Computed values

| Compound | Symmetry | System | Functional | Remark | Result |
|---|---|---|---|---|---|
| stannite ZnCu₂SiTe₄ | - | iridium at the zinc position, substitution level 1/4 | PET-OMat-S (machine-learned potential) | - | ΔE_sub 1.96 eV |
| Mg3Ru2PtSn3 | P-62m | (10-10) surface, 6.5 Å film | r²SCAN+SOC | - | WF 4.35 eV |
| UO₂ | Fm-3m | neutral oxygen vacancy, in the oxygen-rich limit, using a cell of 24 atoms | r²SCAN | - | formation enthalpy 6.31 eV |
| ordered Ga₀.₇₅Al₀.₂₅N | R3m | (11-20) facet, d_slab = 6.3 Å | r²SCAN | - | specific surface energy 2.11 J/m² |
| Rh2CoSe6 | C2/m | (100) surface, 9.1 Å film | HISS | doubtful: it includes the strain energy of another functional's geometry | specific surface energy 0.85 J/m² |
| ScY₃C₂Se₂ | P3m1 | - | r²SCAN | - | volume 19.3 Å³ per atom |
| W₂SrO₆ | C2/m | (010) facet, d_slab = 13.2 Å | r²SCAN+rVV10 | - | specific surface energy 1.20 J/m² |
| ordered GaP₀.₄As₀.₄Sb₀.₂ | C2 | (100) facet, d_slab = 17.9 Å | r²SCAN | - | specific surface energy 1.10 J/m² |
| NbSn2S4Se2 | C2/m | - | MACE-MPA-0 (machine-learned potential) | doubtful: it includes the strain energy of another functional's geometry | heat of formation -0.51 eV per atom |
| TiYGe | I4/mmm | neutral germanium vacancy, supercell of 30 atoms | GGA-PBEsol | - | density of states N(E) averaged over approximately E_F ± 0.4 eV 1.216 states/eV per atom; near-E_F spin polarization -2.58 %; cell spin magnetic moment 9.909 μ_B; largest single-site spin moment (m_max) 0.569 μ_B |
| Pd₃VTi₄ | P4/mmm | (110) facet, d_slab = 10.2 Å | r²SCAN | doubtful | magnetic moment 0.41 μB/atom |
| HgMg₂Se₃ | Cc | (010) facet, d_slab = 12.7 Å | HSE | - | calculated bandgap 2.50 eV |
| ordered Cd₀.₆Zn₀.₃Hg₀.₁Se₀.₂Te₀.₈ | Pm | - | GGA-PBEsol | - | formation energy referenced to the R3m phases of Cd₃Hg₂SeTe₄ and Cd₃Zn₂SeTe₄ 0.717 meV per atom |
| ZnCu₄La₅ | P4/mmm | (101) facet, d_slab = 14.1 Å | HSE | - | density of states N(E) averaged over approximately E_F ± 0.2 eV 0.667 states/eV per atom |
| Co₃Si | - | (100)-oriented film, ~8 Å thick, outermost Co replaced by Fe | GGA-PBEsol | - | mean nearest-neighbor separation 2.352 Å; distance between the outermost atomic planes 6.401 Å; distance from a substituent to the closest unsubstituted atom of the slab 2.378 Å |
| Ga₃NbTi₄ | I4/mcm | (100) facet, d_slab = 10.1 Å | HSE | - | WF 4.05 eV |
| Ca4ZnO5 | I4 | - | SevenNet-l3i5+D3(BJ) (machine-learned potential) | - | lowest optical-branch frequency at the BZ center (negative for an imaginary mode) 109.4 cm^-1 |
| CuPd₃O₆ | R3 | neutral copper antisite on the palladium site (site 1 of 3), 40-atom simulation cell, with respect to the elemental phases | LDA | doubtful: it includes the strain energy of another functional's geometry | formation enthalpy -0.09 eV |
| Ti2AlO5 | Cmcm | (001) surface, 14.5 Å film | LDA | doubtful: it includes the strain energy of another functional's geometry | specific surface energy 1.83 J/m² |
| PtCo₂Fe₃ | P-3m1 | (10-10) facet, d_slab = 3.5 Å | r²SCAN | - | specific surface energy 2.31 J/m² |
| In6ReO12 | R-3 | neutral H interstitial, 38-atom cell | EV93 | - | cell spin magnetic moment 3.002 μ_B; largest single-site spin moment (m_max) 1.598 μ_B |
| Ni₃PtGeSi₃ | R3 | neutral germanium vacancy, supercell of 32 atoms | HSE | - | density of states N(E) averaged over approximately E_F ± 0.4 eV 0.232 states/eV per atom |
| IrAsTe | - | (010)-oriented film, ~12 Å thick, outermost Te replaced by Se | OFR2 | - | ionization potential (IP) 5.33 eV |
| GaCuPt₂ | I4/mmm | neutral copper antisite on the platinum site, 32-atom simulation cell, with respect to the elemental phases | GGA-PBEsol | - | formation enthalpy 0.67 eV |